DFT results

bare copper(111), reaction [C5H7O2]* + HfCp2Cl2 → Cl* + [C5H7O2]Hf(C5H5)2Cl* (HfCp2Cl2 = dichlorobis(cyclopentadienyl)hafnium) at a full inhibitor layer of acetylacetone (enol) (bound by Hacac → C5H7O2* + ½ H2; 2.7 per nm²), cell footprint 1.48 nm², gas pressure set to 10 Pa by transition-state theory on rev-vdW-DF2//r2SCAN+rVV10 (remark: not checked against measurements; a higher saddle may lie on the way; a product has no bond to the surface, and might desorb; an unconfirmed saddle; the product can fall back, so it assumes a further step that takes 1 s; with estimated vibrations) → base-10 logarithm of the per-site net rate in s⁻¹ at 150 °C, assuming no competing reactions -4.4, base-10 logarithm of the per-site net rate in s⁻¹ at 250 °C, assuming no competing reactions -3.8, base-10 logarithm of the per-site net rate in s⁻¹ at 350 °C, assuming no competing reactions -3.7
PtAl2 (Fm-3m), Al on Pt's site by r2SCAN + defect scattering theory (remark: not checked against measurements; spin-orbit coupling would change it) → dilute-limit defect resistivity per at.% 3.97 μΩ cm per at.%
MoF6 adsorbed on Si-terminated tetragonal MoSi2(112) precovered with 19.4 Mo per nm², 1.24 nm² cell by rev-vdW-DF2 (remark: this method missed its lab check on clean surfaces; the surface itself rearranges; the layer rearranges into a lower form than its reference; an adsorbed state may be short-lived) → adsorption energy E_ads (negative = bound) -5.35 eV
MoBr₄_ads on molybdenum (110) by optB88-vdW//rev-vdW-DF2 (remark: the same calculation in rev-vdW-DF2 missed its lab check; some starts fell apart, so it may be short-lived) → adsorption energy E_ads (negative = bound) -6.23 eV, ΔEf (vs. Mo(s), HBr(g), H₂(g)) -7.40 eV
ZnInGaO₄ (R3m, No. 160), substitutional Co impurity at the Ga site, ordered structure, neutral charge state, 2 unpaired electrons, defect concentration 1×10²⁰ cm⁻³ by HSE06 (partly with r2SCAN force constants) + T-matrix and Boltzmann transport (remark: the same calculation in r2SCAN missed its lab check; leaves out scattering by the defect's spin or reorientation; the real, disordered material conducts heat much less well) → mean phonon-defect scattering rate at 0.5 THz (force-constant perturbation only) 0.0015 ns⁻¹, mean phonon-defect scattering rate at 1 THz (force-constant perturbation only) 0.018 ns⁻¹, mean phonon-defect scattering rate at 1.5 THz (force-constant perturbation only) 0.082 ns⁻¹, mean phonon-defect scattering rate at 2 THz (force-constant perturbation only) 0.25 ns⁻¹, mean phonon-defect scattering rate at 3 THz (force-constant perturbation only) 17 ns⁻¹, mean phonon-defect scattering rate at 4 THz (force-constant perturbation only) 6.8 ns⁻¹
gaseous TiF(NH2)⁺, doublet, cation of: amidofluorotitanium by ωB97X-D3(BJ) → Ti–F interatomic distance 1.734 Å, Ti–N interatomic distance 1.834 Å, fluorine–titanium–nitrogen angle 124 degrees
Ir adatom on O-precovered Ir(111) (9.7 O/nm²), lateral cell area: 1.03 nm² by r2SCAN+rVV10//rev-vdW-DF2 (remark: the same calculation in rev-vdW-DF2 missed its lab check on clean surfaces; the layer rearranges into a higher form than its reference, and a lower one may exist; the search may have missed a lower arrangement of the layer) → formation energy relative to Ir(s) 1.36 eV, ΔE_ads relative to the clean surface (positive = weaker adsorption) -0.58 eV
zircon (ZrSiO₄), substitutional Y impurity at the Zr site, ground-state structure at each charge state q by HSE06 hybrid DFT (remark: not checked against measurements) → charge-state transition level (0/-) referenced to the VBM 0.28 eV, pressure derivative of the (0/-1) level position above the valence-band maximum -5 meV/GPa, pressure coefficient of EC − ε(0/-1) 33 meV/GPa
Au (Fm3̄m, No. 225), Zn substituting for Au at the unstable stacking fault for 1/6[112̄] slip on (111) by r2SCAN meta-GGA → zinc Bader net charge at the nearest site to the fault plane 0.72 e, nearest-neighbour distance of Zn at the site closest to the fault plane 2.785 Å, net atomic charge of Zn from Bader analysis, far from the fault 0.72 e, distance between Zn and its closest neighboring atom, far from the fault 2.873 Å, V_rel (far from the fault) -3.1 Å3
gaseous Nb(NMe2)2⁻, triplet, anion of: bis(dimethylamido)niobium by ωB97M-V//ωB97X-D3(BJ) → electronic spin-state splitting E_quintet − E_triplet 0.31 eV
OSG network (SiCOH) of composition Si₃₀C₁₀O₅₅H₃₀ with a third as many CH3 groups as silicon atoms, reaction Si-O + NH3 → Si-NH2 + H-O of one molecule with one Si-O bond, single reaction site picked for a low TS: breaking bond 1.63 Å, first shell of attacked Si 4 O, first shell of leaving O 2 Si, angle at leaving atom 126° by rev-vdW-DF2 on r2SCAN+rVV10 geometries (remark: barely checked against measurements; the glass is a bond-switching model; probably about 0.2 eV too low, to judge by coupled cluster on molecules) → barrier height ΔE‡ relative to the infinitely separated molecule and glass 0.56 eV, activation energy Ea from the lowest-energy pre-reaction state at the bond 0.96 eV
β-Si3N4 (P63/m), P on N's site, in its lowest form at each charge by DD-r2SCAN (remark: not checked against measurements) → lowest principal value of the force dipole tensor at defect charge q = 0 (positive when it dilates the crystal) 5.9 eV, intermediate eigenvalue of the elastic dipole tensor in charge state 0 (positive for lattice expansion) 21.3 eV, highest principal component of the elastic dipole tensor, P_max (charge state 0, positive for expansion of the host) 28.9 eV
cubic SrTiO₃ (Pm3̄m, No. 221), substitutional Nb impurity at the Ti site by HSE06 hybrid DFT (remark: a further charge may be stable; this method missed its lab check) → highest stable charge q 1 e, lower limit of the stable charge states 0.00 e
P–Tl pair (neutral atoms, isolated), lowest unrestricted SCF solution located by scalar-relativistic ωB97M-V (remark: unlike r2SCAN's) → number of spin-up minus spin-down electrons with the atoms 0.25 Å apart 0.00, number of spin-up minus spin-down electrons with the atoms 0.4 Å apart 0.00, number of spin-up minus spin-down electrons with the atoms 0.45 Å apart 0.00, number of spin-up minus spin-down electrons with the atoms 0.5 Å apart 0.00
C (Fd-3m), interstitial Fe, in the growth that favours it most, with chemical potentials relative to the elements of 0 eV for Fe by r2SCAN with HSE06 band edges (remark: a lower state may be missing; an unsure finite-size correction; not checked against measurements) → formation energy in the +2 charge state with the Fermi level at the valence band maximum 13.10 eV
bare ruthenium(0001), reaction MoO2Cl2 → MoO2Cl* + Cl* at a full inhibitor layer of 3-hexyne (bound by hexyne → C6H9* + ½ H2; 3.2 per nm²), less one molecule per cell,, slab cell with a surface area of 1.57 nm² by r2SCAN+rVV10 (remark: not checked against measurements) → reaction energy from the separated reactants to the adsorbed products -2.79 eV
the aqueous conversion of [Pb(C6H4O2)(H2O)2] (seesaw, singlet, ligand bound by 2 phenolic O) to [Pb(C6H4O2)(H2O)] (trigonal pyramidal, singlet, ligand bound by 2 phenolic O), balanced by liquid water; ligand, in any protonation state: catecholate by ωB97M-V/SMD//B3LYP-D4 with 12 explicit outer waters and a learned potential's vibrations (remark: not checked against measurements; unsure by about 10 kJ/mol) → ΔG⦵ at 25 °C 6.0 kJ/mol
bare tungsten(110), reaction Zr(NMe2)4 → Zr(NMe2)3* + NMe2* (Zr(NMe2)4 = tetrakis(dimethylamido)zirconium) at a full inhibitor layer of butanethiol (bound by BuSH → C4H9* + S* + ½ H2; 2.7 per nm²), slab cell with a surface area of 1.48 nm² by r2SCAN+rVV10 (remark: not checked against measurements; from a constrained structure, not a true saddle; the inhibitors move aside, over an unknown barrier; the top may be a constrained point on the way into the layer) → transition-state level, with the zero of energy at the separated reactants 0.26 eV, reaction barrier from the adsorbed state 0.82 eV, ΔE‡ shift of the TS level by the inhibitor (inhibited − uninhibited, best site on each) 3.97 eV
Ru–Cs pair (neutral atoms, isolated), lowest state found, referenced to the free atoms by scalar-relativistic Hartree-Fock (remark: not checked against measurements) → two-body interaction energy at 1.4 Å separation 52.66 eV, two-body interaction energy at 1.5 Å separation 34.90 eV, two-body interaction energy at 1.6 Å separation 23.31 eV, two-body interaction energy at 1.8 Å separation 10.78 eV, two-body interaction energy at 2 Å separation 5.620 eV, two-body interaction energy at 2.2 Å separation 3.282 eV
amorphous In-Ga-Zn oxide (In:Ga:Zn = 1:1:2), O atom (bonded to 1 Ga and 2 Zn; 2.40 Å from the defect) at interstitial H (charge +1; as a hydroxyl; nearest metals Ga at 2.4 Å, Zn at 2.6 Å, Zn at 2.8 Å, Ga at 2.8 Å and In at 3.0 Å) by r2SCAN meta-GGA (remark: such values missed their lab check; a learned potential made the glass) → ¹⁷O quadrupole coupling constant (C_Q) 5.24 MHz, quadrupolar asymmetry 0.30
amorphous-phase Ga₂O₃, O atom (bonded to 3 Ga; 2.57 Å from the defect) at an O vacancy holding one H (charge -1; as H on metal; the missing O was bonded to 3 Ga; nearest metals Ga at 1.6 Å, Ga at 1.9 Å, Ga at 2.4 Å, Ga at 3.2 Å and Ga at 3.5 Å) by LAK on r2SCAN geometries (remark: such values missed their lab check; a learned potential made the glass; metals trap two of the electrons, and in HSE06 such forms are almost never as stable as charge +1) → ¹⁷O quadrupole coupling constant (C_Q) 4.45 MHz
[Au(OH)(H₂O)₃]²⁺(aq), four-coordinate square planar, total spin 0 by B3LYP-D4/C-PCM with 12 explicit outer waters → d_avg(Au–OH) 1.968 Å, mean bond length ⟨Au–Ow⟩ 2.024 Å, average number of H-bonds donated to outer-shell waters 7, average number of hydrogen bonds accepted from outer-sphere water molecules 2
Nd in place of Al at the 180° domain wall on (11-20) in wurtzite AlN, the armchair inversion boundary, charge 0, one defect per 107 Å² of wall, wall moving held flat by HSE06 on r2SCAN+rVV10 geometries (remark: not checked against measurements) → energy barrier for the domain wall to step through the defect in the easier direction 1.842 eV, activation energy for the domain wall to step through the defect (harder direction) 1.842 eV, overall energy barrier for the domain wall to pass the defect, easier direction 2.198 eV, overall migration barrier of the domain wall past the defect in the harder direction 2.198 eV, ΔE‡ for motion of the undefected domain wall, same area of wall 2.017 eV
LuNi₄B (P6/mmm, No. 191), r2SCAN lattice parameters and atomic positions by LAK + Boltzmann transport with a constant mean free path (remark: the same calculation in r2SCAN missed its lab check; so anisotropic that a polycrystal's value can lie far from the mean) → apparent carrier density 1/(e·abs(⟨RH⟩)) at 295 K 19.9 ×10²² cm⁻³, μH/λ at 295 K (mean free path λ in nm) 0.210 cm²/(V s)